Simulation summary

r2SCAN meta-GGA predicts that the (170) face of orthorhombic PrMgGa$_{3}$ (space group Cmcm) has a work function of 3.86 eV.
r2SCAN meta-GGA gives tetragonal LaAuIn$_{2}$ (space group I4/mmm) a calculated band gap of 0.00 eV.